Ga3Al4 (R-3m), spin-orbit: if heavy
functional: r2SCAN with the coupling to phonons
r2SCAN electronic specific heat coefficient γ, including any spin-orbit correction: 10.00 mJ/(mol K²)

CuHgF5 (C2/c)
functional: r2SCAN+U
formation enthalpy: -1.58 eV/atom

Y3InN3 (P4/mmm), spin-orbit: if heavy
functional: r²SCAN
α²F-weighted log-average phonon energy from r2SCAN, including any correction for SOC: 14.4 meV
defect-free London length λL calculated with r2SCAN, including the spin-orbit correction if any: 92 nm
r2SCAN superconducting coherence length in the clean limit, including any spin-orbit correction: 142 nm
spread of the SC gap Δ(k) over the FS (r2SCAN, incl. any SOC correction): 86 %
product λ⟨ω²⟩ of EPC constant and mean square phonon frequency in r2SCAN, with any SOC correction: 432 meV²

Fe5Co5Al6Si4 (I-4)
functional: PBEsol
net magnetic moment μ: 0.00 μ_B/atom

BiMgCdAlTe2 (R3m)
functional: G₀W₀@r2SCAN (with r2SCAN's spin-orbit coupling added)
theoretical smallest direct gap from G0W0 with spin-orbit coupling: 0.62 eV
theoretical direct QP gap minus fundamental QP gap (G_0W_0, SOC included): 0.00 eV

Ba2Mg3CdAs4 (C222), carriers: both
functional: HSE06
min[E_VB1(k) − E_VB2(k)] for the top two valence bands near the VBM (HSE06): 0.49 eV
contrast in directionality between electrons and holes with the HSE06 hybrid functional: 40.5
larger of the average electron and hole effective masses in HSE06: 0.43 m_0

FeRu5B12 (Pmm2)
functional: r²SCAN
volume per atom: 8.8 Å^3/atom

RbAgAu4 (Cmmm)
functional: r²SCAN
net magnetic moment μ: 0.00 μ_B/atom

K3V5O14 (P-1)
functional: r2SCAN+rVV10
modulus of rigidity: 10 GPa
elastic modulus: 26 GPa

LiTi2O4 spinel
functional: r²SCAN
modulus of rigidity: 74 GPa
elastic modulus: 189 GPa

Ba8AgP5 (P2_1/m)
functional: r2SCAN+rVV10
lattice thermal conductivity along the a axis at 300 K from the Boltzmann transport equation with r2SCAN: 0.53 W/m-K
b-axis κl at T = 300 K obtained by solving the BTE with the r²SCAN functional: 0.95 W/m-K
lattice thermal conductivity κL in the c direction at 300 K from the phonon BTE with the r2SCAN functional: 0.61 W/m-K
mean free path above which phonons carry half of the heat at 300 K (Boltzmann transport, r²SCAN): 11.6 nm
direction-averaged phonon thermal conductivity of the isotopically pure crystal at 300 K from the Boltzmann transport equation with r2SCAN: 0.70 W/m-K
relative weight of four-phonon processes in the scattering of heat-conducting phonons at 300 K (r2SCAN Boltzmann transport): 10.0 %

ordered W0.75Mo0.25Os (Pmm2)
functional: r²SCAN
D_calc: 19.57 g cm⁻³
E_hull (compound itself excluded from the hull): 148 meV atom⁻¹
cohesive energy: 7.64 eV/atom
DOS(EF): 0.97 per eV per atom

ScZrNi4B4C2 (P4/mmm)
functional: r²SCAN
K0: 222 GPa

ZnSc4Ge3O4 (P-4m2), (001) surface
functional: PBEsol
E_surf: 1.16 J m-2

Zn2BeTe3 (Cmc2_1)
functional: DD-RSH-CAM with spin-orbit coupling
theoretical E_gap: 2.74 eV

Ba4Ta6O19 (I23)
functional: HSE06
theoretical E_gap: 3.40 eV

AgCdAuGeTe4(101) (I-4)
functional: r²SCAN
E_surf: 0.26 J m-2

CaWN2 (R3m)
functional: r²SCAN
D_calc: 9.22 g cm⁻³
E_hull (compound itself excluded from the hull): 66 meV atom⁻¹
cohesive energy: 5.93 eV/atom

WMo (Cmmm), (111) surface
functional: r²SCAN
work function: 4.71 eV

Ni3Si2 (P2_1/m)
functional: r²SCAN
volume per atom: 11.2 Å^3/atom

MgSb4O11 (C2)
functional: HSE06
theoretical E_gap: 2.17 eV

Rb2YReN4 (Pc)
functional: DD-r2SCANH with spin-orbit coupling
bandgap difference (lowest direct − fundamental, DD-r2SCANH): 0.04 eV

FeInSn2O6 (R3)
functional: r²SCAN
formation enthalpy: -1.54 eV/atom

TiRhPt6BeSi (Imm2)
functional: r²SCAN
volume per atom: 14.6 Å^3/atom